Calculated properties

Compound & System & Functional & Remark & Thermodynamic charge-state transition energy (+3/+1) from the valence band top of In0.5Ga0.5As [eV] \\
\hline
As on Ga's site with added H near the interface of Al2O3 on cation-terminated In0.5Ga0.5As(001) & 0.6 Å into the In0.5Ga0.5As from interface 1, the upper cation-terminated (001) face of In0.5Ga0.5As against Al2O3 & HISS & one site in one model; the passivant doesn't stay bonded at the defect; includes a wider rearrangement of the stack; the same calculation in HSE06 missed its lab check & 0.02 \\